DFT results

When LiScS2 (R-3m, no. 166) is calculated with a calculation of effective masses (r2SCAN on HSE06's structure, without spin-orbit coupling), the minimum eigenvalue of the hole effective-mass tensor is 0.63 m_0, the maximum eigenvalue of the hole effective-mass tensor is 1.38 m_0, the separation ΔE between the top valence band and the next lower band at the hole band edge is 0.00 eV, the smallest r2SCAN-calculated vertical energy difference between the electron band and the next band near the CB edge is 1.91 eV and the minimum VB1–VB2 splitting over states near the VBM is 0.00 eV.
We ran a calculation of effective masses (r2SCAN on HSE06's structure, without spin-orbit coupling) on MgTeO4 (P2/c, no. 13) and found that its minimum eigenvalue of the hole effective-mass tensor is 2.38 m_0, its maximum eigenvalue of the hole effective-mass tensor is 8.40 m_0, its separation ΔE between the top valence band and the next lower band at the hole band edge is 0.86 eV, its minimum CB to CB+1 separation ΔE_min around the CBM is 2.32 eV and its minimum VB1–VB2 splitting over states near the VBM is 0.11 eV.
When TlSbS2 (P4122) is calculated with a calculation of effective masses (r2SCAN on HSE06's structure, without spin-orbit coupling), the minimum eigenvalue of the hole effective-mass tensor is 0.45 m_0, the maximum eigenvalue of the hole effective-mass tensor is 1.31 m_0, the separation ΔE between the top valence band and the next lower band at the hole band edge is 0.16 eV, the minimum CB to CB+1 separation ΔE_min around the CBM is 0.60 eV, the minimum VB1–VB2 splitting over states near the VBM is 0.11 eV and the r2SCAN mean effective mass m* of the heavier carrier type is 0.80 m_0.
We ran a calculation of effective masses (r2SCAN on HSE06's structure, without spin-orbit coupling) on K2MgZnP2 (Pmmn, no. 59) and found that its minimum eigenvalue of the hole effective-mass tensor is 0.27 m_0, its maximum eigenvalue of the hole effective-mass tensor is 7.10 m_0, its separation ΔE between the top valence band and the next lower band at the hole band edge is 0.07 eV, its minimum CB to CB+1 separation ΔE_min around the CBM is 0.49 eV, its minimum VB1–VB2 splitting over states near the VBM is 0.00 eV and its r2SCAN mean effective mass m* of the heavier carrier type is 0.58 m_0.